DFT results

bare Mo(110), reaction MoCl5 → MoCl4* + Cl* at a full inhibitor layer of bis(dimethylamino)dimethylsilane (bound by SiMe2(NMe2)2 → SiC6H17N2* + ½ H2; 2.0 per nm²), 1.54 nm² cell, gas at 10 Pa / transition-state theory on optB88-vdW//r²SCAN+rVV10 (remark: not checked against measurements; from a constrained structure, not a true saddle; other bonds change too; the inhibitors move aside, over an unknown barrier; with estimated vibrations) / log k$_b$ (base 10, backward reaction, s⁻¹) at 400 °C: 5.8